[HSE06] monoclinic TiErO3Cl (C2/m, No. 12) (remark: 4f levels left out): calculated Eg = 4.88 eV